formula, case, theory, remark, Arrhenius E_a of the reaction from the adsorbed state at 250 °C [eV], log10(k/s⁻¹) from the adsorbed state at 250 °C, "log10 k_r (reverse reaction, k_r in s⁻¹) at 250 °C", "base-10 logarithm of the reactive sticking coefficient, 250 °C"
clean copper (111) surface, "reaction Ru(EtCp)2 → C14H17Ru* + H* (by C-H scission; Ru(EtCp)2 = bis(ethylcyclopentadienyl)ruthenium) at a full inhibitor layer of aniline (bound by aniline → C6H6N* + ½ H2; 5.4 per nm²), less one molecule per cell,, 10 Pa gas pressure, 1.48 nm² cell", transition-state theory on rev-vdW-DF2//r²SCAN+rVV10, not checked against measurements; with estimated vibrations, 2.27, -8.0, 10.0, -21.4